Calculated properties

a bilayer of H-MoSeTe (Se-Mo-Te from the bottom) in AbA BcB stacking (sites lettered from the bottom, anions in capitals) was studied in DFT-LDA (remark: not checked against measurements), where its VBM relative to the vacuum level above equals -4.493 eV and its conduction band minimum relative to the top vacuum level equals -3.683 eV.
a bilayer of GaSe-type GaInS2 (S-In-Ga-S from the bottom) on HfSe2 in AbC AbbA stacking (sites lettered from the bottom, anions in capitals, strained to a common lattice) was studied in HSE06 on r2SCAN+rVV10 geometries (remark: not checked against measurements), where its valence band maximum at the Γ point with respect to the top-surface vacuum level equals -5.656 eV, its layer-projected weight of the valence band maximum (VBM) on layer 1 from the bottom equals 100 %, its layer-projected weight of the valence band maximum (VBM) on layer 2 from the bottom equals 0.00 %, its M-valley conduction band edge Ec relative to the vacuum level on the upper side equals -4.456 eV, its layer 1 character of the conduction-band minimum (bottom layer = 1) equals 99 % and its layer 2 character of the conduction-band minimum (bottom layer = 1) equals 1 %.
a bilayer of GaSe-type Ga2SSe (Se-Ga-Ga-S from the bottom) on PtSe2 in AbC AccA stacking (sites lettered from the bottom, anions in capitals, strained to a common lattice) was studied in rev-vdW-DF2 with spin-orbit coupling (remark: not checked against measurements), where its vacuum-aligned VBM (upper-side vacuum as zero, at 0.25 of the Γ-to-K path) equals -5.596 eV, its layer-projected weight of the valence band maximum (VBM) on layer 1 from the bottom equals 73 %, its layer-projected weight of the valence band maximum (VBM) on layer 2 from the bottom equals 27 %, its CBM energy vs. the upper vacuum level (at 0.48 of Γ→M) equals -4.533 eV, its layer 1 character of the conduction-band minimum (bottom layer = 1) equals 93 % and its layer 2 character of the conduction-band minimum (bottom layer = 1) equals 7 %.
Within HSE06 on r2SCAN+rVV10 geometries, an NbOI2-type monolayer of NbOClBr (Cl above, Br below) (relaxed from a polar start) (remark: not checked against measurements) is found to have a valence band maximum relative to the vacuum above (at X) of -6.820 eV and a CBM energy at the Y point referenced to the top-surface vacuum level of -4.982 eV.
Within r2SCAN meta-GGA, a 2D SiGeSeTe sheet with the SnS prototype structure, Si and Se on the upper face and Ge and Te on the lower face (relaxed from a polar start) (remark: not checked against measurements; another form is lower than the polar one) is found to have a VBM relative to the vacuum level above of -5.228 eV and a conduction band minimum relative to the top vacuum level of -3.782 eV.
Within rev-vdW-DF2, AbC AcB-stacked antiparallel bilayer GeI2 (sites lettered from the bottom, anions in capitals) (remark: not checked against measurements) is found to have a VBM relative to the vacuum level above of -5.981 eV and a conduction band minimum relative to the top vacuum level of -3.945 eV.
Within optB86b-vdW, a bilayer of GaSe-type GaInTe2 (Te-In-Ga-Te from the bottom) on GaSe-type GaInTe2 (Te-Ga-In-Te from the bottom) in AbbA BaaB stacking (sites lettered from the bottom, anions in capitals) (remark: not checked against measurements) is found to have a VBM relative to the vacuum level above of -5.124 eV and a conduction band minimum relative to the top vacuum level of -4.261 eV.
a bilayer of α-In2Se3-type Al2Se3 (fourfold side down) in AbBcA BcCaB stacking (sites lettered from the bottom, anions in capitals) was studied in optB86b-vdW (remark: not checked against measurements; rough, as the gap is nearly or fully closed), where its VBM relative to the vacuum level above equals -6.591 eV and its conduction band minimum relative to the top vacuum level equals -6.501 eV.
monolayer PtSe2 on a polar monolayer of CuGaP2Se6 (√3×√3 on 1×1 cells, rotated by 30°, the polar layer strained to fit, the polar layer's dipole away from PtSe2, which lies on its side without the Cu) was studied in rev-vdW-DF2 with spin-orbit coupling (remark: not checked against measurements), where its valence band maximum relative to the vacuum above (at 0.67 of the way from Γ to M in the supercell's folded zone) equals -5.647 eV, its layer-projected weight of the valence band maximum (VBM) on layer 1 from the bottom equals 17 %, its layer-projected weight of the valence band maximum (VBM) on layer 2 from the bottom equals 83 %, its conduction band edge Ec at the supercell Γ point with respect to the vacuum above the slab equals -5.269 eV, its layer 1 character of the conduction-band minimum (bottom layer = 1) equals 91 % and its layer 2 character of the conduction-band minimum (bottom layer = 1) equals 9 %.
a bilayer of α-In2Se3-type Ga2Te3 (fourfold side down) in AbBcA CbBaC stacking (sites lettered from the bottom, anions in capitals) was studied in rev-vdW-DF2 (remark: not checked against measurements; rough, as the gap is nearly or fully closed; a layer's own planes slip at some shifts, so it may keep its form only by symmetry), where its VBM relative to the vacuum level above equals -5.270 eV and its conduction band minimum relative to the top vacuum level equals -5.316 eV.
Within DFT-LDA, a two-layer SnSSe-on-GaSe stack in AbbA CbA order, Se-Sn-S from the bottom within SnSSe (sites lettered from the bottom, anions in capitals, strained to a common lattice) (remark: not checked against measurements) is found to have a VBM relative to the vacuum level above of -6.170 eV and a conduction band minimum relative to the top vacuum level of -5.591 eV.
Within rev-vdW-DF2, a bilayer of SnSSe (S-Sn-Se from the bottom) on ZrSe2 in AbC AcB stacking (sites lettered from the bottom, anions in capitals, strained to a common lattice) (remark: not checked against measurements; rough, as the gap is nearly or fully closed) is found to have a VBM relative to the vacuum level above of -5.428 eV and a conduction band minimum relative to the top vacuum level of -5.342 eV.
monolayer In2SSe2 in the α-In2Se3 structure with atomic sequence Se–In–S–In–Se from bottom to top (relaxed from a polar start, fourfold metal below and sixfold above) was studied in DFT-LDA (remark: not checked against measurements), where its VBM relative to the vacuum level above equals -6.540 eV and its conduction band minimum relative to the top vacuum level equals -5.719 eV.
Within rev-vdW-DF2 with spin-orbit coupling, ZrS2 under PtSSe (Se-Pt-S from the bottom), AbC BaC-stacked bilayer (sites lettered from the bottom, anions in capitals, strained to a common lattice) (remark: not checked against measurements; rough, as the gap is nearly or fully closed) is found to have a vacuum-aligned VBM (upper-side vacuum as zero, at 0.41 of the Γ-to-K path) of -6.436 eV, a layer-projected weight of the valence band maximum (VBM) on layer 1 from the bottom of 1 %, a layer-projected weight of the valence band maximum (VBM) on layer 2 from the bottom of 99 %, a M-valley conduction band edge Ec relative to the vacuum level on the upper side of -6.294 eV, a layer 1 character of the conduction-band minimum (bottom layer = 1) of 99 % and a layer 2 character of the conduction-band minimum (bottom layer = 1) of 1 %.
monolayer Ga2S2Se in the α-In2Se3 structure with atomic sequence S–Ga–Se–Ga–S from bottom to top (relaxed from a polar start, fourfold metal below and sixfold above) was studied in HSE06 on r2SCAN+rVV10 geometries (remark: not checked against measurements), where its valence-band maximum (VBM) aligned to the vacuum above the slab (at a fraction 0.16 of the Γ→M line) equals -6.799 eV and its CBM energy at the Γ point referenced to the top-surface vacuum level equals -4.944 eV.
a bilayer of α-In2Se3-type Al2Te3 (fourfold side down) on α-In2Se3-type Al2Te3 (fourfold side up) in AcBbA BcCaB stacking (sites lettered from the bottom, anions in capitals) was studied in r2SCAN+rVV10 (remark: not checked against measurements), where its valence-band maximum (VBM) aligned to the vacuum above the slab (at a fraction 0.26 of the Γ→M line) equals -5.855 eV, its layer-projected weight of the valence band maximum (VBM) on layer 1 from the bottom equals 1 %, its layer-projected weight of the valence band maximum (VBM) on layer 2 from the bottom equals 99 %, its CBM energy vs. the upper vacuum level (at 0.91 of Γ→M) equals -4.805 eV, its layer 1 character of the conduction-band minimum (bottom layer = 1) equals 57 % and its layer 2 character of the conduction-band minimum (bottom layer = 1) equals 43 %.
Within HSE06 on r2SCAN+rVV10 geometries, 6-layer WS2 in AbA BcB AbA CaC BcB CaC stacking (sites lettered from the bottom, anions in capitals) (remark: not checked against measurements) is found to have a valence band maximum at the Γ point with respect to the top-surface vacuum level of -5.462 eV, a layer-projected weight of the valence band maximum (VBM) on layer 1 from the bottom of 8 %, a layer-projected weight of the valence band maximum (VBM) on layer 2 from the bottom of 35 %, a layer-projected weight of the valence band maximum (VBM) on layer 3 from the bottom of 35 %, a layer-projected weight of the valence band maximum (VBM) on layer 4 from the bottom of 17 % and a layer-projected weight of the valence band maximum (VBM) on layer 5 from the bottom of 4 %.
ZrS2 under SnSSe (Se-Sn-S from the bottom), AbC BaC-stacked bilayer (sites lettered from the bottom, anions in capitals, strained to a common lattice) was studied in HSE06 on r2SCAN+rVV10 geometries (remark: not checked against measurements), where its valence band maximum at the Γ point with respect to the top-surface vacuum level equals -6.817 eV, its layer-projected weight of the valence band maximum (VBM) on layer 1 from the bottom equals 0.00 %, its layer-projected weight of the valence band maximum (VBM) on layer 2 from the bottom equals 100 %, its M-valley conduction band edge Ec relative to the vacuum level on the upper side equals -5.421 eV, its layer 1 character of the conduction-band minimum (bottom layer = 1) equals 85 % and its layer 2 character of the conduction-band minimum (bottom layer = 1) equals 15 %.
a bilayer of HfSSe (S-Hf-Se from the bottom) in AbC AbC stacking (sites lettered from the bottom, anions in capitals) was studied in HSE06 on r2SCAN+rVV10 geometries (remark: not checked against measurements), where its valence band maximum at the Γ point with respect to the top-surface vacuum level equals -6.362 eV, its layer-projected weight of the valence band maximum (VBM) on layer 1 from the bottom equals 28 %, its layer-projected weight of the valence band maximum (VBM) on layer 2 from the bottom equals 72 %, its M-valley conduction band edge Ec relative to the vacuum level on the upper side equals -4.892 eV, its layer 1 character of the conduction-band minimum (bottom layer = 1) equals 66 % and its layer 2 character of the conduction-band minimum (bottom layer = 1) equals 34 %.
a parallel bilayer of Bi2Se3 in AbCaB AbCaB stacking (sites lettered from the bottom, anions in capitals) was studied in HSE06 on r2SCAN+rVV10 geometries (remark: not checked against measurements), where its vacuum-aligned VBM (upper-side vacuum as zero, at 0.08 of the Γ-to-K path) equals -6.109 eV, its layer-projected weight of the valence band maximum (VBM) on layer 1 from the bottom equals 50 %, its layer-projected weight of the valence band maximum (VBM) on layer 2 from the bottom equals 50 %, its CBM energy at the Γ point referenced to the top-surface vacuum level equals -4.958 eV, its layer 1 character of the conduction-band minimum (bottom layer = 1) equals 50 % and its layer 2 character of the conduction-band minimum (bottom layer = 1) equals 50 %.
Within rev-vdW-DF2, HfSe2 under SnSSe (S-Sn-Se from the bottom), AbC BaC-stacked bilayer (sites lettered from the bottom, anions in capitals, strained to a common lattice) (remark: not checked against measurements) is found to have a VBM relative to the vacuum level above of -5.525 eV and a conduction band minimum relative to the top vacuum level of -5.316 eV.
Within DFT-LDA, a bilayer of WSSe (Se-W-S from the bottom) on WSSe (S-W-Se from the bottom) in AbA BcB stacking (at +4% biaxial strain, sites lettered from the bottom, anions in capitals) (remark: not checked against measurements) is found to have a VBM relative to the vacuum level above of -5.639 eV and a conduction band minimum relative to the top vacuum level of -4.887 eV.
a bilayer of H-MoSTe (Te-Mo-S from the bottom) on H-MoSTe (S-Mo-Te from the bottom) in AbA CbC stacking (sites lettered from the bottom, anions in capitals) was studied in rev-vdW-DF2 (remark: not checked against measurements), where its VBM relative to the vacuum level above equals -6.113 eV and its conduction band minimum relative to the top vacuum level equals -5.152 eV.
α-In2Se3-prototype monolayer AlInSSe2 (top to bottom Se-In-S-Al-Se) (relaxed from a polar start, fourfold metal below and sixfold above) was studied in PBEsol with spin-orbit coupling (remark: not checked against measurements), where its valence band maximum at the Γ point with respect to the top-surface vacuum level equals -5.967 eV and its CBM energy at the Γ point referenced to the top-surface vacuum level equals -4.985 eV.